First-principles data

compound; symmetry; system; functional; remark; result
Al(CH3CH(CH2)CH3)(acac) adsorbed on Al/Cu-terminated η2-CuAl(001) (axes b < c < a); -; acac: acetylacetonate; RPBE//rev-vdW-DF2; the same calculation in rev-vdW-DF2 missed its lab check; ΔE_form (ref. Al(s), CH4(g), H2O(g), H2(g)) 7.19 eV
amorphous In-Ga-Zn oxide (In:Ga:Zn = 4:2:3); -; "O atom (of a hydroxyl; neighbours Zn at 1.99 Å (which has 4 O), In at 2.24 Å (4 O), In at 2.44 Å (6 O); H at 0.973 Å; 0.97 Å from the defect) at interstitial H (charge -1; as a hydroxyl; nearest metals Zn at 2.4 Å, In at 2.7 Å, In at 2.8 Å, In at 2.8 Å and Ga at 3.4 Å)"; HSE06 on r2SCAN geometries; "such values missed their lab check; a learned potential made the glass; it may ionize in a larger cell; metals trap two of the electrons, and in HSE06 such forms are almost never as stable as charge +1; includes a lasting rearrangement of the glass"; "¹⁷O NMR quadrupolar coupling parameter C_Q -6.25 MHz; quadrupolar asymmetry parameter ηQ 0.38"
the aqueous cleavage of the Si-O bond of SiF3-OSi(OH)3 (a cluster model of SiO2) by HF2⁻; -; no further explicit waters, etchant at 1 mol/L, associative path; LC-ωPBE-D3(BJ)/SMD//B3LYP-D4; "this method missed its lab check; the change with temperature is unreliable; with so few waters the barrier may be far off"; log₁₀(k_TST/s⁻¹) per bond (80 °C, [etchant] = 1 M) 4.2
AlCV2; P6_3/mmc; Nb interstitial; optB86b-vdW on r2SCAN geometries; "not checked against measurements; it pushes an atom of V off its site"; dissolution energy of Nb, referenced to bulk Nb 4.06 eV
Ru(0001)-(2×2)-O (hcp hollow, 1/4 ML); -; "band of the Hf-N stretch of N bonded to two C and Hf (mixed with the torsion of CH3 bonded to N; the lower in wavenumber of 2 such; one mode per cell) at the reacting site after the step Hf(NMe2)4 → Hf(NMe2)3* + NMe2*, 1.0 nm² cell"; rev-vdW-DF2; "such values missed their lab check in r2SCAN+rVV10; the product may have lower forms"; harmonic frequency 313 cm-1
amorphous In-Ga-O with In:Ga = 1:5; -; "Ga atom (bonded to 4 O; 3.86 Å from the defect) at an O vacancy (charge +2; the missing O was bonded to 3 Ga; nearest metals Ga at 2.2 Å, Ga at 2.3 Å, Ga at 2.3 Å, Ga at 3.4 Å and In at 3.4 Å)"; LAK on r2SCAN geometries; "such values missed their lab check; a learned potential made the glass"; gallium-71 quadrupolar coupling C_Q -14.4 MHz
amorphous In-Ga-Zn oxide (In:Ga:Zn = 1:4:1); -; O atom (bonded to 3 Ga at 1.90 to 1.92 Å), defect-free, quenched sample 6; HSE06 on r2SCAN geometries; "such values missed their lab check; a learned potential made the glass"; ¹⁷O NMR quadrupolar coupling parameter C_Q 6.15 MHz
a-InGaZnO (In:Ga:Zn = 4:1:1); -; O atom (of those within 4 Å) whose 1s level changes most at an O vacancy (charge 0); LAK ΔSCF on r2SCAN geometries; "not checked against measurements; a learned potential made the glass; some sites may ionize in a larger cell; some sites aren't minima in HSE06; some sites include a lasting rearrangement of the glass"; "mean O 1s core-level binding-energy shift over 25 sites (relative to the O mean in the defect-free film) 0.08 eV; O 1s core-level shift (CLS) from the mean O 1s BE of the defect-free film, minimum across 25 sites -0.82 eV; O 1s chemical shift with respect to the average O 1s binding energy in the defect-free film, highest of 25 sites 1.25 eV; 1σ of the O 1s CLS (N = 25 sites) 0.50 eV; ΔEB(O 1s) averaged over the 4 sites with a first coordination shell of 2 In and 1 Ga, measured from the mean O value in the film without defects 0.25 eV; ΔEB(O 1s) averaged over the 3 sites with a first coordination shell of 2 In and 1 Zn, measured from the mean O value in the film without defects -0.47 eV"
Si; Fd-3m; interstitial Cl at the perfect screw dislocation, Burgers vector 1/2⟨110⟩, line along ⟨110⟩, core structure: glide set, reconstructed with a double period, one defect per 15.4 Å of line; r2SCAN; this method missed its lab check; dislocation binding energy of the defect with charge +1, positive if attractive 2.78 eV
H loss from adsorbed CH3CH2I to give CH2CH2I* and H* on Mo(110) after preadsorption of 2.3 C5H5 per nm²; -; 1.75 nm² cell; harmonic transition-state theory on RPBE//rev-vdW-DF2; "the saddle is mainly another motion than the bond's breaking; further bonds break past the saddle"; "log₁₀ of the forward rate constant kf (s⁻¹) at 200 °C 10.4; log₁₀ of the forward rate constant kf (s⁻¹) at 300 °C 10.8; log₁₀ of the forward rate constant kf (s⁻¹) at 400 °C 11.0"
Ge(100)-(2×1):H with one H bonded to each Ge of every dimer; -; "band of the Ge-N stretch of N bonded to two C and Ge (mixed with the symmetric N-C stretch of CH3 bonded to N; one mode per cell) at the reacting site after the step Ge-H* + SiMe3(NMe2) → Ge-NMe2* + SiHMe3, 1.3 nm² cell"; rev-vdW-DF2; the product may have lower forms; harmonic frequency 540 cm-1
a regular Si atom (as a self-trapping site) near the interface of La-doped HfO2/SiO2 on Si(001); -; 2.0 Å into the amorphous SiO2 from interface 4, the lower (001) face of Si against SiO2, at a site bonded to 4 O; HSE06; "one site in one model; shallow levels aren't counted"; most stable charge state over the full Si bandgap 0.00 e